Calculated properties

Al3 Ga1 P4 (P-43m), boron replacing aluminum, ordered alloy | HSE06 hybrid DFT | distance from the B atom to its nearest neighbour, P (charge 0) 2.07 Å | displacement of the B atom from the lattice site (charge 0) 0.01 Å